Simulation summary

ZrNi2In5 in C2/m was studied in GGA-PBEsol, where its electronic density of states near the Fermi level (within about 0.4 eV) equals 0.370 states/eV per atom.
Within HISS, a neutral vacant Ru site (next to 2 Ir and 10 Ru) in Ru5Ir intermetallic in P-62m (36-atom cell) is found to have an electronic density of states near the Fermi level (within about 0.4 eV) of 0.650 states/eV per atom.
Re substituting for Ir in A15 Ti3Ir in Pm-3n (1 in 8) was studied in r²SCAN, where its electronic density of states near the Fermi level (within about 0.4 eV) equals 1.274 states/eV per atom.
Neutral Li at an interstitial site in Si7C4Ge3 in P1 (28-atom cell) was studied in r2SCAN+SOC, where its electronic density of states near the Fermi level (within about 0.4 eV) equals 0.117 states/eV per atom.
Within GGA-PBEsol, Cu replacing Ag in francium silver fluoride Fr2AgF6 in Fm-3m (1 in 4) (remark: doubtful: the run may have ended in a false, metastable or unconverged electronic or spin state) is found to have an electronic density of states near the Fermi level (within about 0.4 eV) of 0.330 states/eV per atom, a spin polarisation near the Fermi level of 19.36 %, a total spin moment ms of the cell of 1.063 μ_B and a largest single-site spin moment (m_max) of 0.764 μ_B.
Within GGA-PBEsol, Zr3IrRhAuZn3 in P3 is found to have an electronic density of states near the Fermi level (within about 0.4 eV) of 0.594 states/eV per atom.
B20 AlPt was studied in OFR2, where its electronic density of states near the Fermi level (within about 0.4 eV) equals 0.241 states/eV per atom.
Sr2Pd4Zn5 intermetallic in Fmmm was studied in r2SCAN+rVV10, where its electronic density of states near the Fermi level (within about 0.4 eV) equals 0.338 states/eV per atom.
MoPd6Al intermetallic in P4/mmm was studied in HSE06, where its electronic density of states near the Fermi level (within about 0.4 eV) equals 0.306 states/eV per atom, its spin polarisation near the Fermi level equals 50.52 % and its largest single-site spin moment (m_max) equals 1.328 μ_B.
S substituting for P in Sr4PSe2 in Cmcm (1 in 6) was studied in TM, where its electronic density of states near the Fermi level (within about 0.4 eV) equals 0.470 states/eV per atom.
the scandium tungsten silicide Sc6WSi7 in C2/c (far pair) was studied in HSE12s (remark: doubtful: the average over energy may be far from the value at the Fermi level itself, and can even change the other way), where its electronic density of states near the Fermi level (within about 0.4 eV) equals 0.392 states/eV per atom.
the calcium ruthenium nickel silicide CaRuNiSi2 in I-4m2 was studied in HSEsol, where its electronic density of states near the Fermi level (within about 0.4 eV) equals 0.264 states/eV per atom.
Ti replacing Zr in ZrAuZn4 intermetallic in P6/mmm (1 in 6) was studied in HSE06, where its electronic density of states near the Fermi level (within about 0.4 eV) equals 0.338 states/eV per atom.
A neutral Ni-on-Zn antisite in LaNi4Zn2 intermetallic in I4/mmm (28-atom cell) was studied in HISS, where its electronic density of states near the Fermi level (within about 0.4 eV) equals 0.364 states/eV per atom.
Within r2SCAN+rVV10, a neutral vacant B site (9-fold site) in tungsten cobalt boride W3CoB3 in Cmcm (42-atom cell) is found to have an electronic density of states near the Fermi level (within about 0.4 eV) of 0.431 states/eV per atom.
Pt replacing Nb in 1T-niobium(IV) sulfide (1 in 9) was studied in r2SCAN+D3(BJ), where its electronic density of states near the Fermi level (within about 0.4 eV) equals 0.470 states/eV per atom.